Al2 Pd1 Sr1 (space group No. 63) by DFT (r2SCAN) => field gradient Vzz (Sr) -6.56 ×10²¹ V/m², field gradient's asymmetry (Sr) 0.93, quadrupole coupling size (Sr) 48.4 MHz, highest NQR line (Sr) 7.47 MHz, field gradient Vzz (Pd) 8.51 ×10²¹ V/m², field gradient's asymmetry (Pd) 0.24
Mn1 Si1 Ti1 (space group No. 62) by DFT (r2SCAN) => field gradient Vzz (Ti) -1.01 ×10²¹ V/m², field gradient's asymmetry (Ti) 0.80, quadrupole coupling size (Ti) 6.01 MHz, highest NQR line (Ti) 1.20 MHz, field gradient Vzz (Mn) 1.78 ×10²¹ V/m², field gradient's asymmetry (Mn) 0.73